{"compound": "otherwise clean 2×1 surface of fully strained Si₀.₅Ge₀.₅(001) on Si, in-plane strain −2.0%", "system": "reaction CH2* → CH* + H* (decomposition of an adsorbed fragment; the group's H moves to a surface Ge atom that is bonded to its site) bridging neighbouring atoms of two dimers in one row (Si and Si), surface supercell of 2.36 nm²", "method": "transition-state theory on r2SCAN+rVV10", "remark": "this method missed its lab check on barriers; a state with two lone dangling bonds may have a lower, spin-polarized form; one random arrangement of the alloy; other bonds change too; the path was followed in a higher electronic state", "log10 k (k in s⁻¹) at 400 °C": -2.6, "log10 k (k in s⁻¹) at 600 °C": 1.1, "log10 k (k in s⁻¹) at 800 °C": 3.5, "log10 k (k in s⁻¹) at 1000 °C": 5.1}
{"compound": "4H-SiC", "space_group": "P63mc", "system": "P on Si's site next to Sc on Si's site, 4H polytype, charge +1, spin 1/2, on the quasi-cubic site of Si and the quasi-cubic site of Si, about C1 symmetry, nucleus: Si with 4 C at 1.86 to 1.90 Å, 1.88 Å from the atom with the most spin", "method": "r2SCAN on HSE06 geometries", "remark": "the isotropic part lacks core polarization", "²⁹Si isotropic hyperfine coupling constant [MHz]": 24.7, "anisotropic ²⁹Si hyperfine constant b (A∥ = a + 2b) [MHz]": -0.42}
{"compound": "Zn(C₂H₅)₂Cl on W(110)", "method": "r2SCAN+rVV10//rev-vdW-DF2", "remark": "the same calculation in rev-vdW-DF2 missed its lab check; a bond is so stretched that an adsorbate may be little more than its pieces; some starts fell apart, so it may be short-lived", "energy of formation from Zn(s), CH₄(g), HCl(g) and H₂(g) [eV]": 1.76}
{"compound": "amorphous In-Ga oxide (In:Ga = 1:5)", "system": "In atom (with a share of the trapped electrons; neighbours O at 2.10, 2.19, 2.23 and 2.28 Å; nearest metal Ga at 2.62 Å; 4.56 Å from the defect) at interstitial H (charge -1; as a hydroxyl; nearest metals Ga at 2.5 Å, Ga at 2.5 Å, Ga at 2.6 Å, Ga at 2.6 Å and Ga at 3.0 Å)", "method": "r2SCAN", "remark": "not checked against measurements; a learned potential made the glass; metals trap two of the electrons, and in HSE06 such forms are almost never as stable as charge +1; without the cell's charged background, about 0.2 eV higher per unit of positive charge; with the core hole its sign may differ", "initial-state In 1s core-level binding energy shift relative to the In average in the defect-free film [eV]": -0.32, "initial-state contribution to the In 1s binding energy shift, referenced to the same atom with no defect present [eV]": -0.53}
{"compound": "SiO₂(101) (α-cristobalite, 4.9 single silanols/nm²)", "system": "band of the bend of CH bonded to two C and Ru (the 5th highest in wavenumber of 6 such; 2 modes per cell) at the reacting site after the step O-H* + RuCpEt(CO)2 → O-Ru(C5H5)(CO)2* + C2H6, simulation cell of 1.6 nm²", "method": "r2SCAN+rVV10", "remark": "such values missed their lab check in r2SCAN+rVV10; the product may have lower forms", "position of the band's lowest-lying mode in the harmonic approximation [1/cm]": 938, "maximum harmonic wavenumber among the band's modes [1/cm]": 950}
{"compound": "aqueous-phase scission of the Si-N linkage of the cluster Si(NH₂)F₂-NHSiH₃ (model for Si3N4) by HO₂⁻, keeping the anion's O-O bond unbroken", "system": "with 3 extra explicit water molecules and 1 M etchant, via an associative route", "method": "ωB97M-V/SMD//B3LYP-D4", "remark": "this method missed its lab check; ωB97M-V's Si-N barriers are far below those from measured etch rates", "gas-phase ΔE_el part of the activation Gibbs energy at 25 °C [kJ mol⁻¹]": 75.7, "continuum solvation contribution to ΔG‡ at 25 °C [kJ mol⁻¹]": -29.3, "zero-point energy contribution to the Gibbs free energy of activation at 25 °C [kJ mol⁻¹]": -12.4, "thermal enthalpy term in the activation free energy at 25 °C [kJ mol⁻¹]": -2.3, "−TΔS‡ at 25 °C [kJ mol⁻¹]": 4.5}
{"compound": "Ti", "space_group": "P63/mmc", "system": "K on Ti's site", "method": "RPBE on r2SCAN geometries", "remark": "not checked against measurements", "solution energy of K relative to bulk K [eV]": 4.64}
{"compound": "amorphous InZnO_x (In/Zn = 5/1)", "system": "O atom (bonded to 3 In and 1 Zn; 2.91 Å from the defect) at an O vacancy holding one H (charge -1; as H on metal; the missing O was bonded to 3 In; nearest metals In at 1.7 Å, In at 2.0 Å, In at 2.3 Å, In at 2.9 Å and Zn at 3.4 Å)", "method": "r2SCAN", "remark": "such values missed their lab check; a learned potential made the glass; the structure isn't a minimum in HSE06; it may ionize in a larger cell; metals trap two of the electrons, and in HSE06 such forms are almost never as stable as charge +1", "¹⁷O C_Q [MHz]": 2.86, "electric-field-gradient (EFG) asymmetry η": 0.35}